Computed values

Compound & Symmetry & Case & Functional & Remark & Binding energy (positive for attraction) [eV] \\
\hline
Mo & Im$\bar{3}$m, No. 229 & interstitial-substitutional H-P pair (P on the Mo site), 108-atom host supercell, defects separated by 2.08 Å, no host atom adjacent to both, 3 molybdenum atoms next to the hydrogen & PBEsol on rescaled r2SCAN geometries & not checked against measurements & -0.086 \\
RuAl & Pm$\bar{3}$m, No. 221 & Ti–Ti solute pair (both atoms on Al lattice sites), CsCl structure, 108-atom host supercell, relaxed distance 4.24 Å, ideal site distance 4.22 Å, 2 common host neighbors & RPBE on rescaled r2SCAN geometries & not checked against measurements & -0.030 \\
Ru & P6$_{3}$/mmc, No. 194 & Mo_Ru-N_i pair, 96-site cell, d$_{pair}$ = 3.63 Å, 2 host neighbors in common, CN(N–Ru) = 6 & RPBE on rescaled r2SCAN geometries & not checked against measurements; may not be converged with the k-mesh & 0.027 \\
Cu & Fm$\bar{3}$m, No. 225 & substitutional-interstitial V-C pair (V on the Cu site), 108-site cell, d$_{pair}$ = 3.06 Å, 3 host neighbors in common, CN(C–Cu) = 6 & PBEsol on rescaled r2SCAN geometries & not checked against measurements & 0.042 \\